Compound  Space group  Functional  Result
In2NiLu  Cmcm  r2SCAN meta-GGA  theoretical density 9.70 g cm⁻³; cohesive energy of the solid 3.92 eV/atom; DOS at EF 0.37 per eV per atom
LuVO3  Pnma  r2SCAN meta-GGA  volume per atom 11 Å³ per atom